DFT results

Within r2SCAN+rVV10, NaScPuBr6 (sodium scandium plutonium bromide) (space group P-31c) is found to have an electron density of states mass of 6.8 m_e, an effective density of conduction states at 300 K of 4.4e+20 per cm³, a distance to the next conduction band of its spin of 0.00 eV, a distance to the conduction bottom of the other spin of 0.35 eV, a hole mass of 15 m_e and a hole density of states mass of 6.7 m_e.
Within r2SCAN, Li6ZnF8 (lithium zinc fluoride) (space group Fm-3m) is found to have an electron density of states mass of 0.73 m_e, an effective density of conduction states at 300 K of 1.6e+19 per cm³, a distance to the next conduction band of 3.21 eV, a hole mass of 5.3 m_e, a hole density of states mass of 18 m_e and an effective density of valence states at 300 K of 1.9e+21 per cm³.
K2Os3WO12 (potassium osmium tungsten oxide) (space group Cm) was studied in r2SCAN, where its electron density of states mass equals 6.6 m_e, its effective density of conduction states at 300 K equals 4.3e+20 per cm³, its distance to the next conduction band of its spin equals 0.14 eV, its hole mass equals 2.7 m_e, its hole density of states mass equals 6.0 m_e and its effective density of valence states at 300 K equals 3.7e+20 per cm³.
Within r2SCAN+rVV10, CsLiZnTe2 (space group I-4m2) is found to have an electron density of states mass of 0.23 m_e, an effective density of conduction states at 300 K of 2.7e+18 per cm³, a distance to the next conduction band of 0.91 eV, a hole mass of 0.87 m_e, a hole density of states mass of 2.4 m_e and an effective density of valence states at 300 K of 9.2e+19 per cm³.
Within r2SCAN+U+rVV10, Rb2InCrBr6 (rubidium indium chromium bromide) (space group Fm-3m) is found to have an electron density of states mass of 9.2 m_e, an effective density of conduction states at 300 K of 7e+20 per cm³, a distance to the next conduction band of its spin of 0.00 eV, a hole mass of 0.17 m_e, a hole density of states mass of 0.31 m_e and an effective density of valence states at 300 K of 4.2e+18 per cm³.
Within r2SCAN+rVV10, C19H17NS2 (space group P-1) is found to have an electron density of states mass of 5.5 m_e, an effective density of conduction states at 300 K of 3.2e+20 per cm³, a distance to the next conduction band of 0.07 eV, a hole mass of 8.4 m_e, a hole density of states mass of 9.0 m_e and an effective density of valence states at 300 K of 6.8e+20 per cm³.
RbTbCdTe3 (rubidium terbium cadmium telluride) (space group Cmcm) was studied in r2SCAN+rVV10, where its electron density of states mass equals 0.78 m_e, its effective density of conduction states at 300 K equals 1.7e+19 per cm³, its distance to the next conduction band equals 0.15 eV, its hole mass equals 0.48 m_e, its hole density of states mass equals 0.71 m_e and its effective density of valence states at 300 K equals 1.5e+19 per cm³.
TlSr2RuO6 (space group C2/m) was studied in r2SCAN, where its electron density of states mass equals 0.54 m_e, its effective density of conduction states at 300 K equals 9.9e+18 per cm³, its distance to the next conduction band of its spin equals 0.52 eV, its hole mass equals 2.5 m_e, its hole density of states mass equals 2.4 m_e and its effective density of valence states at 300 K equals 9.1e+19 per cm³.
Within r2SCAN, Mg3PN (space group P4/mbm) is found to have an electron density of states mass of 0.52 m_e, an effective density of conduction states at 300 K of 9.5e+18 per cm³, a distance to the next conduction band of 0.00 eV, a hole mass of 0.57 m_e, a hole density of states mass of 0.97 m_e and an effective density of valence states at 300 K of 2.4e+19 per cm³.
InThNS2 (space group P4/nmm) was studied in r2SCAN, where its electron density of states mass equals 0.98 m_e, its effective density of conduction states at 300 K equals 2.5e+19 per cm³, its distance to the next conduction band equals 0.35 eV, its hole mass equals 1.2 m_e, its hole density of states mass equals 5.0 m_e and its effective density of valence states at 300 K equals 2.8e+20 per cm³.
CsRbBeF4 (space group P21/m) was studied in r2SCAN, where its electron density of states mass equals 0.52 m_e, its effective density of conduction states at 300 K equals 9.4e+18 per cm³, its distance to the next conduction band equals 1.33 eV, its hole mass equals 9.7 m_e, its hole density of states mass equals 11 m_e and its effective density of valence states at 300 K equals 8.6e+20 per cm³.
SrCaZnSbAs (space group Cmc21) was studied in r2SCAN+rVV10, where its electron density of states mass equals 0.48 m_e, its effective density of conduction states at 300 K equals 8.4e+18 per cm³, its distance to the next conduction band equals 0.57 eV, its hole mass equals 0.41 m_e, its hole density of states mass equals 0.56 m_e and its effective density of valence states at 300 K equals 1.1e+19 per cm³.